1. SrPdGe (P2_13): r²SCAN colour parameter L* 77, a* value -3, color parameter b* -1, CIELAB chroma 3
2. Co2SnP (Pmmn): r²SCAN plasma energy ħω_p 4.04 eV, root-mean-square Fermi velocity 4.55 ×10⁵ m/s, ρ0λ product 16.0 ×10⁻¹⁶ Ω m², min. plasma freq. 3.58 eV, Drude plasma energy (maximum over directions) 4.79 eV, product of resistivity and electron mean free path along the most favourable axis 11.1 ×10⁻¹⁶ Ω m²
3. Sr2Rh4IrSn3 (P-4m2): r²SCAN formation enthalpy -0.52 eV per atom
4. Rb4FeTeCl12 (P4/mmm): HSE max abs(m) in Fe atomic spheres 4.09 μB, max abs(m) in Cl atomic spheres 0.11 μB, max abs(m) in Te atomic spheres 0.10 μB